* trigonal Co2NaN2 in P-3m1: r²SCAN magnetic moment per atom 0.00 μB per atom
* orthorhombic AlCo2CaSi2 in Pmm2: r²SCAN magnetic moment per atom 0.00 μB per atom
* orthorhombic HgNdFrPoTe2 in Cmcm: r²SCAN+rVV10 (remark: 4f moments left out) magnetic moment per atom 0.00 μB per atom
* hexagonal WZrSe4 in P6_3/mmc: r²SCAN+rVV10 magnetic moment per atom 0.00 μB per atom